| Compound | Space group | Case | Method | Remark | Result |
|---|---|---|---|---|---|
| W₂Mo₂CrN₅ | P3m1 | +0.75% uniaxial strain along [0001] | PBEsol | - | DOS within ~0.2 eV of E_F 0.621 states/eV per atom; elastic strain energy 1.050 meV/atom; applied uniaxial stress (σ > 0 for tension) 5.054 GPa |
| Y₂Ni₃TlGe₄ | P-4m2 | - | AM05 | - | DOS within ~0.2 eV of E_F 0.355 states/eV per atom |
| SrTaO₃ | I4/mcm | +1.5% uniaxial strain along [110] | PBEsol | - | DOS within ~0.2 eV of E_F 0.240 states/eV per atom; elastic strain energy 2.726 meV/atom; applied uniaxial stress (σ > 0 for tension) 4.634 GPa |
| SnMo₂S₄Te₂ | Cm | - | rVV10 | - | DOS within ~0.2 eV of E_F 0.226 states/eV per atom |
| Ta₄Mo₃Ir | Pmmm | +0.8% biaxial strain in the (001) plane | LDA | - | DOS within ~0.2 eV of E_F 0.569 states/eV per atom |
| Cd₂WNbN₄ | P-6m2 | at 10 GPa | r²SCAN | - | DOS within ~0.2 eV of E_F 0.344 states/eV per atom |
| Co₃AgAl₄ | Im-3m | - | MS-B86bl | - | DOS within ~0.2 eV of E_F 0.287 states/eV per atom; spin polarization near E_F 14.64 %; largest atomic spin magnetic moment 0.933 μB |
| Ti2PdAuGa4 | Amm2 | on the lattice of Sc2PdAuGa4 | WC | - | DOS within ~0.2 eV of E_F 0.744 states/eV per atom |
| Gd2Fe2O3Se2 | I4/mmm | - | PBEsol | doubtful | DOS within ~0.2 eV of E_F 0.558 states/eV per atom |
| W₅MoNi₂ | P-4m2 | - | LDA | - | DOS within ~0.2 eV of E_F 1.064 states/eV per atom |
| NbPt₃ | I4/mmm | +2.4% biaxial strain in the (001) plane | LDA | doubtful: the average over energy may be far from the value at the Fermi level itself, and can even change the other way | DOS within ~0.2 eV of E_F 0.498 states/eV per atom |
| MgLa₃O | Pm-3m | +1% uniaxial strain along [001] | PBEsol | - | DOS within ~0.2 eV of E_F 0.773 states/eV per atom; elastic strain energy 0.653 meV/atom; applied uniaxial stress (σ > 0 for tension) 0.857 GPa |
| CeNi | Cmcm | +1% uniaxial strain along [010], other dimensions held | PBEsol+SOC | - | DOS within ~0.2 eV of E_F 2.777 states/eV per atom; avg. Fermi velocity v_F 1.160 10⁵ m/s |
| Ti₂InAl | P4/mmm | -0.8% biaxial strain in the (100) plane | r2SCAN+SOC | - | DOS within ~0.2 eV of E_F 0.748 states/eV per atom; avg. Fermi velocity v_F 3.360 10⁵ m/s; elastic strain energy 1.701 meV/atom; mean biaxial stress (tension positive) -1.941 GPa |
| MgLa2Co2 | Cmmm | +2.4% uniaxial strain along [001], other dimensions held | PBEsol | - | DOS within ~0.2 eV of E_F 1.142 states/eV per atom; spin polarization near E_F -27.14 %; largest atomic spin magnetic moment 0.896 μB; elastic strain energy 2.449 meV/atom; applied uniaxial stress (σ > 0 for tension) 1.717 GPa |
| BaNbF₆ | Fm-3m | - | PBEsol | doubtful: the average over energy may be far from the value at the Fermi level itself, and can even change the other way | DOS within ~0.2 eV of E_F 1.767 states/eV per atom |
| Sr₂HfNiO₆ | P4/mmm | -2.25% biaxial strain in the (110) plane | PBEsol | doubtful: the average over energy may be far from the value at the Fermi level itself, and can even change the other way | DOS within ~0.2 eV of E_F 0.768 states/eV per atom |
| RuCoGe2Si2 | R-3m | - | MVS | - | DOS within ~0.2 eV of E_F 0.295 states/eV per atom |
| Hf₂TiRu | P4/mmm | - | PBEsol | - | DOS within ~0.2 eV of E_F 1.303 states/eV per atom; avg. Fermi velocity v_F 2.944 10⁵ m/s; arithmetic mean of the Voigt and Reuss shear moduli 67.29 GPa; VRH-averaged elastic modulus E 175.1 GPa; elastic stiffness coefficient c11 266.6 GPa; elastic stiffness coefficient c12 92.98 GPa |
| ZrTaSTe₃ | P3m1 | - | optB88-vdW | - | DOS within ~0.2 eV of E_F 0.691 states/eV per atom |
| Ta₄VTi₅ | P4/mmm | on the lattice of Ta4VMn5 | BEEF-vdW | - | DOS within ~0.2 eV of E_F 1.521 states/eV per atom |
| Ir₃Se₂Te₄ | C2/m | +1.5% uniaxial strain along [100] | PBEsol | - | DOS within ~0.2 eV of E_F 0.173 states/eV per atom; elastic strain energy 2.647 meV/atom; applied uniaxial stress (σ > 0 for tension) 2.599 GPa |
| NbMo₂Se₄Te₂ | P3m1 | - | r2SCAN+rVV10 | - | DOS within ~0.2 eV of E_F 0.451 states/eV per atom |
| TaNbN | P4/nmm | - | HSE06 | - | DOS within ~0.2 eV of E_F 0.410 states/eV per atom |